First-principles data

Formula & Symmetry & System & Theory & Remark & ⁹¹Zr anisotropic hyperfine coupling constant b (A∥ = a + 2b) [MHz] \\
\hline
monoclinic ZrO$_{2}$ & P2$_{1}$/c, monoclinic & niobium-on-zirconium substitution neighboring an oxygen-site vacancy, charge +2, spin 1/2, on the O site with 3 Zr at a mean 2.09 Å, about C1 symmetry, nucleus: Zr with 7 O at 2.05 to 2.28 Å, 3.4 Å from the atom with the most spin & PBEsol on HSE06 geometries & hardly checked against measurements for such a metal; the isotropic part lacks core polarization & -0.96 \\
HfZrO$_{4}$ & Pc, monoclinic & lanthanum-on-zirconium substitution neighboring a nitrogen-on-oxygen substitution, polar orthorhombic phase, Hf and Zr in alternate (001) planes, charge +1, spin 1/2, on the O site with 2 Hf and 2 Zr at a mean 2.19 Å, about C1 symmetry, nucleus: Zr with 6 O at 1.97 to 2.25 Å and 1 N at 2.17 Å, 2.17 Å from the atom with the most spin & HSE06 & the isotropic part lacks core polarization & 0.38 \\